| crystal | space group | functional | states at Fermi level [per eV per atom] |
|---|---|---|---|
| triclinic Pd4Pt16As5Se11 | P1 | r²SCAN | 0.34 |
| Nb2ON2F | P-1 | r²SCAN | 0.293 |